Calculated properties

At the r2SCAN level, an O atom (bonded to 3 In and 1 Zn; 3.51 Å from the defect) at an O vacancy holding one H (charge -1; as H on metal; the missing O was bonded to 4 In; nearest metals In at 1.7 Å, In at 2.4 Å, In at 2.4 Å, In at 2.8 Å and Zn at 3.4 Å) in a-InZnO (In:Zn = 5:1) (remark: not checked against measurements; a learned potential made the glass; metals trap two of the electrons, and in HSE06 such forms are almost never as stable as charge +1; without the cell's charged background, about 0.2 eV higher per unit of positive charge; with the core hole its sign may differ) shows an O 1s BE shift (initial state only) vs. mean O BE of the defect-free film of 0.03 eV and an initial-state O 1s core-level binding energy shift relative to the same atom in the defect-free structure of 0.20 eV.
According to PBE0-D3(BJ)/SMD//B3LYP-D4, Si-C oxidation in SiF3-CH2SiH3 (SiC or SiCO cluster model) by H2O2, aqueous (3 further explicit waters, etchant at 1 mol/L, multistep oxidation) (remark: this method missed its lab check; in ωB97M-V/SMD it lies below a neighboring minimum, so is no barrier from that side) has a ΔG at 25 °C from the separated reactants to the first transition state (Si–O bond formation with hydrogen transfer) of 44.5 kJ mol⁻¹.
At the rev-vdW-DF2 level, the reaction SiH3N(CH3)2* → N(CH3)2* + SiH3* on Si-terminated C54-TiSi2(111) precovered with 3.9 (Cp) per nm² (1.82 nm² cell) (remark: this method missed its lab check on clean surfaces' barriers; the layer has a lower arrangement that the search missed; the surface itself rearranges; the layer rearranges into a higher form than its reference, and a lower one may exist; getting through the layer probably has a higher barrier) shows an Ea,app (from the gas-phase reactant) of 0.69 eV.
According to HSE06 on r2SCAN+rVV10 geometries, a bilayer of H-MoSeTe (Se-Mo-Te from the bottom) on H-MoSeTe (Te-Mo-Se from the bottom) in AbA BcB stacking (sites lettered from the bottom, anions in capitals) (remark: not checked against measurements) has a VB1–VB2 splitting at K of 68 meV and an average electrostatic potential at the top-layer atoms relative to the bottom-layer atoms of -64.3 mV.
At the r2SCAN+rVV10 level, a supported Ti_4 cluster on a single layer of MoSe2 (remark: this method missed its lab check; reactions weren't searched for, so a lower one may exist) shows a ΔE (surface-bond-breaking vs lowest-energy intact configuration) of -5.22 eV.
According to HSE06, Nb at a substitutional site (NbC) in cubic diamond (C) (net spin 1 μB at charge 0 and 2 μB at charge -1) (remark: such energies were too low in their lab check) has an Eem for electron capture at q = 0 (vertical, if radiative) of 1.56 eV, a vertical defect-to-conduction-band transition energy, initial charge -1 of 1.66 eV, a vertical emission energy for radiative hole capture at charge state -1 of 3.63 eV and a vertical photoionization energy for hole emission from charge state 0 of 3.74 eV.
According to r2SCAN with half a core hole, an O atom (of a hydroxyl; neighbours Ga at 1.86 Å (which has 4 O), Zn at 1.95 Å (4 O); H at 0.973 Å; 0.97 Å from the defect) at interstitial H (charge +1; as a hydroxyl; nearest metals Ga at 2.4 Å, Zn at 2.6 Å, Zn at 2.9 Å, Ga at 3.2 Å and Zn at 3.2 Å) in amorphous Ga-Zn oxide (Ga:Zn = 1:1) (remark: such values missed their lab check; a learned potential made the glass; includes a lasting rearrangement of the glass) has an O K-edge absorption onset shift relative to the same atom without the defect of 2.35 eV and an O K-edge XAS spectral centroid relative to that of the same atom in the absence of the defect of 1.35 eV.
According to HSE06, Cl on O's site next to Y on Zr's site in monoclinic ZrO2 (space group P21/c) (in its lowest form at each charge) (remark: not checked against measurements) has an Ω_rel for q = -1 with EF at the valence-band maximum of 11.4 Å³ and a charge-state -1 relaxation volume, Fermi level pinned to the conduction band edge of 12.0 Å³.